Calculated properties

## low-density a-InGaZnO4 (ρ = 5.24 g/cm³), O atom (bonded to 2 In and 1 Ga at 1.85 to 2.13 Å) (the higher in coupling of 2 such), sample 8, generated by quenching, no defect introduced
r²SCAN results
remark: such values missed their lab check; a learned potential made the glass
quadrupole coupling C_Q of ¹⁷O: 4.91 MHz
field-gradient asymmetry η: 0.42